First-principles data

According to r²SCAN+rVV10, alpha-magnesium orthogermanate has a net moment of 0.00 μB/atom.
According to r2SCAN meta-GGA, K3BiO4 in P-1 has a net moment of 0.00 μB/atom.
At the optB86b-vdW level, GaGe₂Y₂ in Immm, orthorhombic shows a net moment of 0.00 μB/atom.
At the r2SCAN meta-GGA level, lithium trisilicate in Pbcm, orthorhombic shows a net moment of 0.00 μB/atom.